clean In2O3(111) (bixbyite, space group Ia-3), surface In atom (bonded to 4 O, and to Cl of the adsorbate; 1.0 Å below the adsorbate-free surface's top heavy atom) beside reacted MoO2Cl2 (split into ClMoO2 (on In and O) and Cl (on In)), coverage = 0.56/nm2; r2SCAN+rVV10 (remark: other products may be lower); minimum bond distance r_min(In–O): 2.08 Å; largest bond length d(In–O): 2.12 Å; substrate–adsorbate bond distance d(In–Cl): 2.59 Å